Pt<sub>4</sub>Se<sub>10</sub>Sn, two-dimensional crystal, +1% biaxial strain in its plane; GGA-PBE; conduction band minimum below the vacuum level: 4.37 eV
ordered Zr<sub>0.5</sub>Ti<sub>0.5</sub>Se<sub>2</sub>, two-dimensional crystal, -0.5% biaxial strain in its plane; DFT-LDA; E<sub>vac</sub> − E<sub>F</sub>: 5.55 eV
AlGa<sub>2</sub>O<sub>6</sub>Sc (No. 146); r2SCAN meta-GGA; harmonic mean of the directional hole effective masses: 2.117 mₑ
CAsH6F, sheet; GGA-PBEsol (remark: doubtful); conduction band minimum below the vacuum level: 2.56 eV
ordered Sn<sub>0.125</sub>Si<sub>0.875</sub> (No. 6), +1% biaxial strain in the (001) plane; GGA-PBEsol; largest Si–ligand distance in the first coordination shell: 2.585 Å; lattice strain Δd/d<sub>0</sub> of the (001) planes: -0.579 %
Mn<sub>3</sub>O<sub>6</sub>S (No. 146); GGA-PBEsol; cell volume per atom: 9.9 A^3/atom
N<sub>3</sub>Nb<sub>2</sub>Ti (No. 12); PET-OMat-S (machine-learned potential) (remark: without LO-TO splitting); highest Γ-point phonon frequency: 598 cm⁻¹
Co<sub>2</sub>Fe<sub>2</sub>Mn (No. 69), -3% biaxial strain in the (001) plane, other dimensions held; GGA-PBEsol; density of electronic states g(E) within roughly 0.2 eV on either side of the Fermi level: 1.344 states/eV per atom; spin polarization P close to the Fermi level: -18.46 %; maximum site-projected spin moment: 2.198 Bohr magnetons